Computed values

With DFT (PBE), we obtain for a 2D sheet of AsSbSeTe2 a mean in-plane Young's modulus of the sheet of 6.67 N/m. With DFT (PBE), we obtain for a 2D sheet of MoSSe a mean in-plane Young's modulus of the sheet of 112.3 N/m. With MACE-MPA-0 (machine-learned potential), we obtain for a sheet of C a mean in-plane Young's modulus of the sheet of 283.9 N/m. With rev-vdW-DF2, we obtain for a sheet of CdZnCl4 a mean in-plane Young's modulus of the sheet of 31.41 N/m.